First-principles data

formula	space group	method	ΔHf [eV atom⁻¹]
KCrOsO6	P312	DFT (r2SCAN)	-1.59
CsAgCdF6	Imma	DFT (r2SCAN)	-2.05
Y2WCrC3	Cm	DFT (r2SCAN)	-0.35
MnFeSb	Pnma	DFT (r2SCAN)	-0.04